Calculated properties

Q: What does RPBE give for K solute at the Σ7(321)[-111] STGB of fcc Au (solute coverage of one atom per 0.95 nm²) (remark: the same calculation in r2SCAN missed its lab check)?
A: The segregation energy at the most stable site, relative to a substitutional site in bulk Au (negative = favorable segregation) is -0.94 eV.